First-principles data

Formula & Space group & Case & Theory & Remark & Result \\
\hline
Ru_2/α-cristobalite SiO$_2$(101) with 4.9 single Si–OH groups per nm² & - & lowest-energy flat-lying configuration & r2SCAN+rVV10 & the flat form isn't level & min. d(Ru–Ru), intracluster 2.13 Å; d$_{min}$(O_surf) 2.24 Å; total Bader charge of the cluster 0.09 e; sum of the Hirshfeld spin moments of the cluster atoms 4.0 μ_B; metal–support adhesion energy of the whole cluster, with the free cluster held in its adsorbed shape (positive if bound) 1.25 eV \\
near-interfacial regular In-O bond in model 2 of the amorphous SiO$_2$/InGaZnO$_4$ stack, both layers being amorphous & - & 0.4 Å into the amorphous SiO2 from interface 1, total charge 0, reaction: In-O + NH3 → In-NH2 + H-O & HSE06 hybrid DFT & one path at one site in one model; the bonds that change differ from those named; may include a change elsewhere in the stack; not checked against measurements & ΔE$_{IS}$ vs. neutral site + NH$_3$(g) -0.34 eV; ΔE$_{TS}$ vs. neutral site + NH$_3$(g) 2.63 eV; energy of the final state with respect to the neutral site plus free NH$_3$ 2.48 eV \\
0.5 ML O(3-fold hollow)/Mo(110)-(2×1) & - & surface Mo atom (bonded to H, O and 10 Mo; 1.1 Å below the adsorbate-free surface's top heavy atom; one of 2 alike) beside intact adsorbed trisilylamine, surface coverage 0.89 nm⁻² & r2SCAN+rVV10 & at best metastable, as a reacted form is lower & bond length d(Mo-H) 2.06 Å; bond length d(Mo-O) 2.08 Å; Mo-Mo bond length (min) 2.60 Å; d$_{max}$(Mo–Mo) 3.22 Å \\
w-Al$_{0.75}$Sc$_{0.25}$N with 6.25% O on the anion sublattice and 2.08% compensating vacancies on the cation sublattice & - & (0001) film, ε$_{xx}$ = ε$_{yy}$ = -3%, single SQS cell (Al$_{35}$Sc$_{12}$N$_{45}$O$_3$) & DFT-LDA & the same calculation in r2SCAN+rVV10 missed its lab check & ε$_∞$,⊥ 4.99; ε$_∞$,∥ 5.18 \\
clean copper (100) surface & - & ordered monolayer of the thiol C11H24S (R-SH → RS* + ½ H2, R = undecyl), packing density 3.94 molecules/nm², 1 per supercell & optB88-vdW on rev-vdW-DF2 geometries & this kind of calculation missed its lab check; without the metal adatoms that real thiolates bind; such changes were mostly too negative; noisy by about 0.05 eV & overlayer-induced change in work function ΔW -1.47 eV \\
SiMe2Cl2 adsorbed on fluorinated α-Al2O3(0001), with 15.3 bridging F per nm² & - & undissociated, 0.73 molecules/nm² & HSE06-D3//r2SCAN+rVV10 & not checked against measurements & E$_{ads}$ (negative for stable adsorption) -0.44 eV \\
Cl on O's site in amorphous In-Zn oxide (In:Zn = 1:2) & - & at an O site originally bonded to Zn at 1.92 Å, Zn at 1.99 Å, Zn at 2.08 Å, In at 2.10 Å & r2SCAN meta-GGA & a learned potential made the glass; not checked against measurements; one site in one model; the ion has left its site, so it's more like an interstitial near a neutral vacancy; in a larger cell the conduction band may take its electrons & (+/−) transition level below the conduction band -1.61 eV \\
orthorhombic Si$_2$N$_2$O & Cmc2$_1$, #36 & $\mathrm{Vac_{N}}$-$\mathrm{O_{N}}$ complex, charge -1, spin 1/2, about C1 symmetry, nucleus: O with 2 Si at 1.63 to 1.65 Å, part of the defect, 2.59 Å from the atom with the most spin & HSE06 hybrid DFT & - & ¹⁷O isotropic hyperfine coupling constant -28.2 MHz; ¹⁷O anisotropic HFCC A$_{aniso}$ (A∥ = A$_{iso}$ + 2A_aniso) -1.74 MHz; ¹⁷O quadrupolar coupling constant C$_Q$ -5.10 MHz; EFG asymmetry parameter η 0.54; atomic spin population (Voronoi partitioning) 0.025 electrons; site-projected net spin of s character (PAW sphere) 0.003 electrons \\
bond scission step SiCl$_2$* → SiCl* + Cl* on the Co/Si-terminated (100) facet of CoSi at an initial coverage of 10.2 O* per nm² & - & A = 1.17 nm² & harmonic transition-state theory on RPBE//rev-vdW-DF2 & the surface itself rearranges; the layer rearranges into a lower form than its reference; an adsorbed state may be short-lived; the layer has a lower arrangement that the search missed; the saddle has no imaginary mode on a rigid slab; may include a further rebuilding of the surface; may be too fast, as any rise to the separated fragments isn't counted & log10 k$_b$ (s⁻¹ per site, unit coverages) at 300 °C 3.6 \\
second intermediate in the aqueous cleavage of the Si-F bond of Si(OH)2F-F by acid hydrolysis with H3O⁺ & - & 3 further explicit waters, etchant at 1 mol/L, associative path; at this point: adduct & B3LYP-D4/C-PCM & - & Si–F distance to the leaving group 1.682 Å \\
amorphous WO3 with 4.1 OH per nm² (a model of tungsten's native oxide) & - & reaction BuPO3H2 → PC4H11O3(H)* (in which the surface's O-H bond parts, with what it took from the surface in brackets; BuPO3H2 = butylphosphonic acid), 1.46 nm² cell, gas at 10 Pa & transition-state theory on r2SCAN+rVV10 & this method missed its lab check on sticking probabilities; no saddle was found; one patch of a glass that a learned potential made; the product can fall back, so it assumes a further step that takes 1 s & log10 of the site-normalised net rate (s⁻¹) at 150 °C, parallel reactions not considered 3.6; log10 of the site-normalised net rate (s⁻¹) at 250 °C, parallel reactions not considered -0.2; log10 of the site-normalised net rate (s⁻¹) at 350 °C, parallel reactions not considered -2.9; log10 of the site-normalised net rate (s⁻¹) at 450 °C, parallel reactions not considered -4.8 \\
amorphous Ga-Zn oxide (Ga:Zn = 1:2) & - & Zn atom (bonded to 4 O; 3.02 Å from the defect) at an O vacancy holding two H (charge 0; as two H on metals; the missing O was bonded to 2 Ga and 1 Zn; nearest metals Ga at 1.8 Å, Zn at 2.0 Å, Zn at 2.5 Å, Zn at 2.6 Å and Zn at 3.5 Å) & HSE06 on r2SCAN geometries & such values missed their lab check; a learned potential made the glass; includes a lasting rearrangement of the glass & ⁶⁷Zn quadrupole coupling constant (C_Q) 13.3 MHz \\